Calculated properties

Calculations on TaVN (space group P4/nmm) with r2SCAN meta-GGA yield an E_f of -1.01 eV per atom.

Calculations on ordered SnSe0.5Te1.5 (space group Imm2) with rev-vdW-DF2 yield an E_f of -0.12 eV per atom.

With SCAN, we obtain for fluorite-type PtGa2 (space group Fm-3m) (remark: doubtful: it includes the strain energy of another functional's geometry) an E_f of -0.77 eV per atom.

With DFT (PBE), we obtain for CaHfAsBr (space group Pmm2) (remark: doubtful: it includes the strain energy of another functional's geometry) an E_f of -0.69 eV per atom.

Calculations on Ta2NbMoP4 (space group Pmm2) with r2SCAN meta-GGA yield an E_f of -0.94 eV per atom.

Calculations on MnFe2Ni9 (space group P4/mmm) with SevenNet-l3i5 (machine-learned potential) yield an E_f of -0.08 eV per atom.

With SevenNet-l3i5 (machine-learned potential), we obtain for 51R-SiC (space group R3m) an E_f of -0.27 eV per atom. Experimentally, SiC (phase not stated) has a formation enthalpy of -65.3 kJ/mol, or -0.338 eV/atom (298 K).

Calculations on Zr2Rh4AlAs (space group R-3m) with PET-OMAD-S (machine-learned potential) yield an E_f of -0.80 eV per atom.

Calculations on TiSnS3Se (space group P3m1) with SevenNet-l3i5 (machine-learned potential) (remark: doubtful: it includes the strain energy of another functional's geometry) yield an E_f of -0.57 eV per atom.

Calculations on NbBi (space group I41md) with LAK yield an E_f of 0.40 eV per atom.

With PET-OMat-S (machine-learned potential), we obtain for Pd3Ag3Sn2 (space group R-3m) an E_f of -0.26 eV per atom.

Calculations on B19 TiAu martensite with MACE-MPA-0 (machine-learned potential) yield an E_f of -0.37 eV per atom.